Simulation summary

| compound | case | method | Se Bader charge q (ground state) [e] | Se Bader charge variation ΔQ with respect to the perfect lattice [e] |
|---|---|---|---|---|
| cubic zinc selenide | complex of Cl at the Se position and In at the Zn position (Cl_Se–In_Zn), charge 0, atom: Se with 3 Zn at 2.43 to 2.45 Å and 1 In at 2.72 Å, 2.7 Å from the defect | DFT (r2SCAN) | -0.83 | -0.03 |